Simulation summary

When Al3AuLa (I4mm) (cell and coordinates from the r²SCAN meta-GGA) is calculated with r2SCAN + SOC + Boltzmann transport with a constant relaxation time (remark: the same calculation in r2SCAN missed its lab check on Hall coefficients for a constant mean free path), the ordinary weak-field Hall coefficient at 295 K (negative if electron-like) (field along a) is 1.64 ×10⁻¹⁰ m³/C, the ordinary weak-field Hall coefficient at 295 K (negative if electron-like) (field along c) is 0.192 ×10⁻¹⁰ m³/C and the ordinary weak-field Hall coefficient at 295 K (negative if electron-like) (averaged over directions) is 1.16 ×10⁻¹⁰ m³/C. When rock-salt ScAs (Fm-3m) is calculated with RPBE + Boltzmann transport with electron-phonon scattering (remark: the same calculation in r2SCAN missed its lab check on Hall coefficients for a constant mean free path), the ordinary weak-field Hall coefficient at 295 K (negative if electron-like) is 1.62 ×10⁻¹⁰ m³/C and the phonon-limited Hall mobility at 295 K is 8.7 cm²/(V s). We ran PBEsol + Boltzmann transport with a constant mean free path on L12 Pd3Sn (Pm-3m) (r2SCAN structure) (remark: the same calculation in r2SCAN missed its lab check) and found that its ordinary weak-field Hall coefficient at 295 K (negative if electron-like) is 47.3 ×10⁻¹⁰ m³/C. When RhScGe (Pnma) (r2SCAN cell and atomic positions, with c > a > b) is calculated with HSE06 + Boltzmann transport with a constant mean free path (remark: the same calculation in r2SCAN missed its lab check; the mean Hall coefficient's sign depends on the scattering that is assumed), the ordinary weak-field Hall coefficient at 295 K (negative if electron-like) (field along a) is 3.75 ×10⁻¹⁰ m³/C, the ordinary weak-field Hall coefficient at 295 K (negative if electron-like) (field along b) is 0.118 ×10⁻¹⁰ m³/C, the ordinary weak-field Hall coefficient at 295 K (negative if electron-like) (field along c) is -8.02 ×10⁻¹⁰ m³/C and the ordinary weak-field Hall coefficient at 295 K (negative if electron-like) (averaged over directions) is -1.38 ×10⁻¹⁰ m³/C.